Computed values

| Crystal | Symmetry | System | Method | Result |
|---|---|---|---|---|
| ZrMnSn2 | Pmm2 | no spin | DFT-r2SCAN | density of states within about 0.4 eV of the Fermi energy 0.871 states/eV per atom |
| Nb2CN | Cmmm, orthorhombic | ordered Cmmm structure | DFT-PBEsol | density of states within about 0.4 eV of the Fermi energy 0.398 states/eV per atom; total energy with respect to the Amm2-ordered phase -6.888 meV/atom |
| Au7Ag3Sn2Bi3 | P3m1 | - | rev-vdW-DF2 | density of states within about 0.4 eV of the Fermi energy 0.359 states/eV per atom |
| HfTaMoC3 | P-3m1 | P-3m1 order with 33% unlike pairs | TPSS | density of states within about 0.4 eV of the Fermi energy 0.338 states/eV per atom |